Calculated properties

formula; case; functional; remark; shear domain wall width (Frenkel-Kontorova model) [nm]
bilayer of HfSSe (S-Hf-Se from the bottom) on HfSSe (Se-Hf-S from the bottom) sliding from AcB CaB to AcB AbC stacking; sites lettered from the bottom, anions in capitals; optB86b-vdW; "the same calculation in r2SCAN+rVV10 missed its lab check; sensitive to the choice of valence shells"; 4.64